MgZnO2 (Pmc21) with 12.5% of the Zn sites occupied by Sn (2.6×10²¹ cm⁻³), ordered alloy, periodically repeated neutral dopants, lattice constants fixed at the undoped r2SCAN values, no SOC | HSE06 on r2SCAN geometries (remark: not checked against measurements; the host is distorted throughout the cell) | ⟨E⟩ of the Sn p level in the conduction band w.r.t. the valence band top 6.37 eV | bottom of the Sn p level in the conduction band (above the valence band edge) 6.09 eV | highest energy of the Sn p-derived level in the conduction band, above the VBM 6.81 eV | electron occupancy of the resonant Sn p level in the conduction band 0.0 % | share on Sn of the Sn p level in the conduction band 32 %